With r²SCAN, we obtain for tetragonal InCu2BS4 (I-4, No. 82) (temperature: 300 K) a lattice thermal conductivity within one 100 nm grain (a) of 2.5 W/(m K), a lattice thermal conductivity within one 100 nm grain (b) of 2.5 W/(m K) and a lattice thermal conductivity within one 100 nm grain (c) of 2.2 W/(m K). With r²SCAN, we obtain for hexagonal IrAuS2 (P6_3/mmc, No. 194) (temperature: 300 K) a lattice thermal conductivity within one 100 nm grain (a) of 15 W/(m K), a lattice thermal conductivity within one 100 nm grain (b) of 15 W/(m K) and a lattice thermal conductivity within one 100 nm grain (c) of 17 W/(m K). Calculations on tetragonal In2TeSe2 (I4_1md, No. 109) (temperature: 600 K) with r2SCAN+rVV10 yield a lattice thermal conductivity within one 100 nm grain (a) of 0.46 W/(m K), a lattice thermal conductivity within one 100 nm grain (b) of 0.46 W/(m K) and a lattice thermal conductivity within one 100 nm grain (c) of 0.40 W/(m K). With r²SCAN, we obtain for BaCuMgF7 (P21/c) (at 300 K) a lattice thermal conductivity within one 100 nm grain (a) of 1.7 W/(m K), a lattice thermal conductivity within one 100 nm grain (b) of 1.8 W/(m K) and a lattice thermal conductivity within one 100 nm grain (c) of 1.9 W/(m K). With r2SCAN+rVV10, we obtain for orthorhombic Ba3BAsS7 (Pnma, No. 62) (temperature: 300 K) a lattice thermal conductivity within one 100 nm grain (a) of 0.42 W/(m K), a lattice thermal conductivity within one 100 nm grain (b) of 0.61 W/(m K) and a lattice thermal conductivity within one 100 nm grain (c) of 0.43 W/(m K). With r²SCAN, we obtain for Y3ONS2 (C2/m) (at 300 K) a lattice thermal conductivity within one 100 nm grain (a) of 3.8 W/(m K), a lattice thermal conductivity within one 100 nm grain (b) of 7.4 W/(m K) and a lattice thermal conductivity within one 100 nm grain (c) of 3.0 W/(m K). Calculations on trigonal Nb3SeI3Br4 (P3m1, No. 156) (temperature: 600 K) with r2SCAN+rVV10 yield a lattice thermal conductivity within one 100 nm grain (a) of 1.5 W/(m K), a lattice thermal conductivity within one 100 nm grain (b) of 1.5 W/(m K) and a lattice thermal conductivity within one 100 nm grain (c) of 0.33 W/(m K). Calculations on tetragonal ordered Hf0.5Zr0.5O2 (I4_1/a, No. 88) (temperature: 300 K) with r²SCAN yield a lattice thermal conductivity within one 100 nm grain (a) of 3.3 W/(m K), a lattice thermal conductivity within one 100 nm grain (b) of 3.3 W/(m K) and a lattice thermal conductivity within one 100 nm grain (c) of 2.7 W/(m K).